DFT results

formula; space group; system; theory; remark; result
KGaSi7Te12; P1; -; HSE06 hybrid DFT; -; volume 46 Å³/atom
HfMn6GaSn5; P-6m2; -; r²SCAN+DMFT at 600 K with a fixed double counting, paramagnetic, with an assumed rate for phonons; -; "resistivity at 600 K by DMFT 224 μΩ cm; Seebeck coefficient at 600 K by DMFT -2 μV/K"
AgVO3; R3c; (10-14) surface; r²SCAN+rVV10; may be polar; surface energy 1.4 J/m2
Pd3Te2; Cmcm; -; r2SCAN meta-GGA; -; formation energy -0.3 eV/atom
In3O3(BO3); P63/m; temperature: 300, carriers: electrons, doping: 19; r²SCAN's bands with HSE06's correction to the gap (with spin-orbit coupling); -; calculated band gap with spin-orbit coupling 3.50 eV
Cs12Cd13Te22; P2; -; r²SCAN+rVV10; -; "density 5.22 g/cm³; energy above competing phases 77 meV/atom; cohesive energy 2.55 eV/atom; states at Fermi level 0.18 per eV per atom"
Ti4ReOs3; Im-3m; -; phonons alone in r²SCAN, at 300 K; -; mean free path of electrons at 300 K in r2SCAN 25.2 nm
Na12Bi4O11; Cm; -; r²SCAN+rVV10; -; "shear modulus 28 GPa; Young's modulus 69 GPa"
LiCuAl7O14H5; R3m; -; r2SCAN meta-GGA; without LO-TO splitting; highest zone-center phonon 1983 cm-1
(001)-oriented oxygen difluoride surface; Aea2; -; r²SCAN+rVV10; -; surface energy 0.1 J/m2
rosiaite-type calcium metaantimonate; -; -; r2SCAN meta-GGA; -; bulk modulus 110 GPa
Ga2AlP3; P63mc; -; G0W0 with the Wannier-Mott model (from r²SCAN); estimated for the indirect exciton, with the direct one at 2.79 eV, and with the binding by the Wannier-Mott model; calculated optical gap by G0W0 and the Bethe-Salpeter equation 2.64 eV
Mg3Ga3N5; P21/c; -; HSE06 hybrid DFT; -; calculated band gap 2.4 eV
Sc2ZnC; P4/nmm; -; r2SCAN meta-GGA; -; calculated band gap 0.0 eV
(010)-oriented YMg5Zr4 surface; Cmmm; -; r2SCAN meta-GGA; -; surface energy 0.9 J/m2
Mg4Zr13O30; P-1; temperature: 300; r2SCAN meta-GGA; -; lattice thermal conductivity along c at 300 K by the Boltzmann equation in r2SCAN 1.34 W/(m K)